Simulation summary

DFT-LDA run on monoclinic Al3As2Sb [Cm], +3% biaxial strain in the (001) plane finished: mean electron effective mass = 0.37 electron masses
GGA-PBEsol run on triclinic SnZnCu2S3Se [P1], +2.4% uniaxial strain along [010] finished: energy relative to the unstrained cell = 1.780 meV/atom, uniaxial stress, positive in tension = 1.234 GPa